Formula, Space group, Case, Method, Remark, Result
trigonal Co3Mn2Si, P-3m1, -, PBEsol+DMFT, -, largest local d moment surviving at long times in the paramagnet 3.316 μ_B; maximum equal-time d-shell moment 3.517 μ_B
Rb2CoF4, I4/mmm, +1% uniaxial strain along [110], PBEsol+DMFT, -, largest local d moment surviving at long times in the paramagnet 2.931 μ_B; maximum equal-time d-shell moment 2.943 μ_B
hexagonal HgNi6Mn, P-6m2, -, PBEsol+DMFT, -, largest local d moment surviving at long times in the paramagnet 3.712 μ_B; maximum equal-time d-shell moment 3.836 μ_B
Ni6Mn5Fe, C2/m, -, PBEsol+DMFT, -, largest local d moment surviving at long times in the paramagnet 2.551 μ_B; maximum equal-time d-shell moment 3.020 μ_B
hexagonal PdFeS2, P-6m2, uniaxial strain ∥ [0001]: -3%, PBEsol+DMFT, -, largest local d moment surviving at long times in the paramagnet 0.513 μ_B; maximum equal-time d-shell moment 1.742 μ_B; quasiparticle mass enhancement factor m*/mb 1.500
rhombohedral MnSiN2, R-3m, in the MnCN2 lattice, PBEsol+DMFT, -, largest local d moment surviving at long times in the paramagnet 3.458 μ_B; maximum equal-time d-shell moment 3.661 μ_B
RuCo3Ag, R3m, -, PBEsol+DMFT, -, largest local d moment surviving at long times in the paramagnet 1.258 μ_B; maximum equal-time d-shell moment 1.759 μ_B; quasiparticle mass enhancement factor m*/mb 2.851
monoclinic CrRbSe2, C2/c, -, PBEsol+DMFT, -, largest local d moment surviving at long times in the paramagnet 2.915 μ_B; maximum equal-time d-shell moment 3.264 μ_B
tetragonal SnInCo2Ir2Hf2, P-4m2, -, PBEsol+DMFT, -, largest local d moment surviving at long times in the paramagnet 1.106 μ_B; maximum equal-time d-shell moment 1.626 μ_B
orthorhombic Ni2Pt2CoFe3, Pmmm, -, PBEsol+DMFT, -, largest local d moment surviving at long times in the paramagnet 2.424 μ_B; maximum equal-time d-shell moment 2.703 μ_B
triclinic V9Se8, P1, -, PBEsol+DMFT, -, largest local d moment surviving at long times in the paramagnet 0.549 μ_B; maximum equal-time d-shell moment 2.000 μ_B; quasiparticle mass enhancement factor m*/mb 1.483
Zr2MnFeIr2Al2, P-4m2, -, PBEsol+DMFT, -, largest local d moment surviving at long times in the paramagnet 1.376 μ_B; maximum equal-time d-shell moment 2.238 μ_B; quasiparticle mass enhancement factor m*/mb 1.971
HfV2In, P4/mmm, -, PBEsol+DMFT, not the ground state, largest local d moment surviving at long times in the paramagnet 1.216 μ_B; maximum equal-time d-shell moment 2.258 μ_B; quasiparticle mass enhancement factor m*/mb 2.152
orthorhombic CuCo3, Pmmn, -, PBEsol+DMFT, -, largest local d moment surviving at long times in the paramagnet 0.950 μ_B; maximum equal-time d-shell moment 1.634 μ_B; quasiparticle mass enhancement factor m*/mb 2.626
Co6CuAg, Pmm2, at 5 GPa, PBEsol+DMFT, -, largest local d moment surviving at long times in the paramagnet 1.276 μ_B; maximum equal-time d-shell moment 1.744 μ_B; quasiparticle mass enhancement factor m*/mb 3.180
orthorhombic AgNi, Pmma, -, PBEsol+DMFT, -, largest local d moment surviving at long times in the paramagnet 0.428 μ_B; maximum equal-time d-shell moment 1.002 μ_B; quasiparticle mass enhancement factor m*/mb 2.985